Calculated properties

rhombohedral Cu2GaRuSc4 (space group R-3m), (10-10) surface plane, d_slab = 5.3 Å by DFT-r2SCAN -> density of states within about 0.2 eV of the Fermi level 0.672 states/eV per atom